{"formula": "polar orthorhombic HfO₂", "sg": "Pca2₁", "case": "oxygen–hydrogen defect pair (Oᵢ–Hᵢ), charge -3, C1 symmetry, local vibrational mode: the highest of 4", "xc": "r²SCAN", "fractional contribution of the defect's hydrogen atom to the kinetic energy of the mode": 0.98}
{"formula": "single-silanol-terminated (101) surface of α-cristobalite SiO₂ with a hydroxyl density of 4.9 nm⁻²", "case": "etch step (*O)3Si(CH3) + CF3(g) → (*O)3Si(CH2•) + CHF3(g) (CF3• taking H), simulation box with 1.63 nm² in-plane area", "xc": "r²SCAN+rVV10", "remark": "charges from the smooth valence density", "Bader charge of the reacting H atom at the transition state [e]": 0.15}